Simulation summary

1. AgUS₃ [R3c]: r²SCAN with independent particles and HSE06's gap spread in the absorption edge across light polarizations 0.06 eV, independent-particle electronic dielectric constant 11.09, maximum theoretical power conversion efficiency (PCE) of a solar absorber layer 30 nm thick 23.4 %, absorption coefficient at 589 nm 27.84 per μm
2. Rb₁₂Th₆Se₁₉ [P1]: DFT-HSE06 theoretical E_gap 3.12 eV
3. ZnMnS2 [P-4m2], (001) surface: DFT-r2SCAN surface energy σ 0.73 J m⁻²
4. Si₂C [P4₂/ncm], temperature: 900, bands: hse06, carriers: holes, doping: 19: r²SCAN's bands fitted to HSE06's (with spin-orbit coupling) band-gap energy of the bands employed, from HSE06 with spin-orbit coupling (SOC) 1.68 eV
5. CdZnHf₂N₄ [R3m]: r²SCAN+rVV10 V/N 13.4 A^3/atom
6. HgAsP [Pna21]: DFT-r2SCAN total magnetic moment per atom 0.00 μB per atom
7. CuHgGaGeTe5 [C2]: DFT-HSE06 theoretical E_gap 0.66 eV
8. LuGaO₃ [P2₁/c]: r²SCANh total magnetic moment per atom 0.00 μB per atom